Na2MoBr6 in R-3; HSE06; calculated least direct gap 1.41 eV
Bi2ZnRb4 in No. 166; r2SCAN+rVV10; hole mass (in the ab plane) 2.2 m_e; hole mass (along c) 12 m_e
SnMnS4 in No. 10; r2SCAN+rVV10; nearest neighbours (Mn–S) 2.38 Å; nearest neighbours (Sn–S) 2.54 Å
Zn5Ni in No. 38; r2SCAN; resistivity times mean free path along worst axis 10.6 ×10⁻¹⁶ Ω m²